First-principles data

Compound & Symmetry & System & Functional & Result \\
\hline
ordered AlP0.2As0.8 & R3m & - & DFT-PBEsol & lattice constant a 3.987 Å; lattice constant c 48.83 Å; density 3.450 g/cm³; mean distance to the nearest neighbour 2.430 Å; shortest distance from As to its first shell of neighbours 2.449 Å; longest distance from As to its first shell of neighbours 2.459 Å \\
InPS4 & I-4 & +3% uniaxial strain along [100] & DFT (LDA) & hole mass (harmonic mean over directions) 0.960 m_e \\
SnSSe & Cm & - & PBE+D3(BJ) & mean electron effective mass 0.32 electron masses \\
AuScTe2 & P-3m1 & - & PET-OMat-S (machine-learned potential) & volume 26 Å³ per atom \\